Calculated properties

According to r2SCAN+rVV10, Sr3TaP4 (space group Pnma) has an average QTAIM charge of Sr of 1.43 e, an average QTAIM charge of Ta of 1.40 e and an average QTAIM charge of P of -1.43 e.